## amorphous SiO2 with 1.4 free OH per nm², one impact of a neutral 15 eV Ar atom, incident along the normal, aimed at a point 0.1 Å from the highest Si atom, on a line that passes 1.28 Å from O at the top and 1.96 Å from H 0.1 Å above the top, slab at 0 K, depths below the host's highest atom, negative above it
r2SCAN molecular dynamics results
remark: one trajectory, not a mean; a learned potential made the glass
depth of the projectile at t = 64.3 fs: -0.93 angstrom
depth of the projectile at t = 82.3 fs: -1.45 angstrom
depth of the projectile at t = 100.3 fs: -1.98 angstrom
depth of the projectile at t = 118.3 fs: -2.51 angstrom

## a-InGaZnO₄ (cooling rate 270 K/ps), O atom (bonded to 3 In and 1 Ga; 2.78 Å from the defect) at an O vacancy holding two H (charge 0; as two H on metals; the missing O was bonded to 2 In and 1 Ga; nearest metals Ga at 1.8 Å, In at 2.3 Å, Zn at 2.8 Å, In at 2.9 Å and Zn at 3.5 Å)
HSE06 on r2SCAN geometries results
remark: such values missed their lab check; a learned potential made the glass; includes a lasting rearrangement of the glass
NQCC C_Q for ¹⁷O: 2.91 MHz

## chlorinated m-HfO₂(1̄11) with 9.2 Cl/nm², ligand transfer Cl* + HCOOH → HCOO* + HCl, which hands HCOO to a top Hf atom (originally bonded to 4 O and 3 Cl), surface unit cell of 1.31 nm²
HSE06-D3(BJ)//r2SCAN+rVV10 results
remark: r2SCAN+rVV10 missed its lab check on barriers; a lower path may exist; includes a rearrangement after desorption; includes the strain of a crowded layer
overall barrier including desorption (largest rise from any state to a later one): 1.23 eV

## clean Ru(0001) surface, reaction Ru(EtCp)(NC4H4) → Ru(EtCp)* + NC4H4* (Ru(EtCp)(NC4H4) = (ethylcyclopentadienyl)(pyrrolyl)ruthenium) at a full inhibitor layer of acetic acid (bound by AcOH → C2H3O2* + ½ H2; 7.6 per nm²), less one molecule per cell,, 1.57 nm² surface unit cell
optB88-vdW//r2SCAN+rVV10 results
remark: not checked against measurements; a surface atom is drawn up, over an unknown barrier; an inhibitor lifts off the surface, over an unknown barrier; from a constrained structure, not a true saddle; includes a rearrangement of the surface; the inhibitors move aside, over an unknown barrier
transition-state level, with the zero of energy at the separated reactants: 6.31 eV
activation barrier from the adsorbed state: 7.09 eV
TS energy on the inhibited surface relative to that on the uninhibited surface, each at its best site: 9.45 eV